platinum mercury chloride (PtHg₄Cl₂) (#140); r2SCAN+D3; volume 22.0 Å³ per atom
calcium aluminum arsenide (Ca₃Al₂As₄) (#15); r²SCAN; formation energy -1.15 eV per atom
manganese bismuth nitride (Mn₄Bi₂N) (#141); r²SCAN; computed band gap 0.00 eV
ordered Sn₀.₅Ge₀.₅S (#31); HSE06; computed least direct gap 1.80 eV
potassium palladium arsenide (K₂PdAs₂) (#63); HSEsol; formation energy -0.61 eV per atom
scandium silicide (ScSi) (#221); r²SCAN; formation energy -0.38 eV per atom
neodymium ruthenium silicide (NdRu₂Si₂) (#139), plane: (0 0 1), along: 1 0 0; r²SCAN; ideal shear strength of the (001) planes along a 12.8 GPa; shear strain at the peak stress 20 %
thallium scandium indium selenide (Tl₂ScInSe₄) (#10); HSE06; computed band gap 0.00 eV